O1 Rb6 Te2 in P3̄m1; r2SCAN; volume 37.3 Å³ per atom